{"compound": "low-density non-crystalline InGaZnO4 (mass density 5.53 g/cm³)", "system": "In atom (with a share of the trapped electrons; neighbours O at 2.18, 2.19, 2.20 and 2.22 Å; nearest metal In at 2.85 Å; 2.13 Å from the defect) at an O vacancy holding one H (charge -1; as H on metal; the missing O was bonded to 2 In and 1 Ga; nearest metals In at 1.9 Å, Ga at 1.9 Å, In at 2.1 Å, Zn at 3.9 Å and Zn at 3.9 Å)", "method": "r²SCAN ΔSCF", "remark": "not checked against measurements; a learned potential made the glass; metals trap two of the electrons, and in HSE06 such forms are almost never as stable as charge +1; without the cell's charged background, about 0.2 eV higher per unit of positive charge", "core-level In 3d binding-energy shift (relative to its element's mean in the defect-free film) [eV]": -0.43}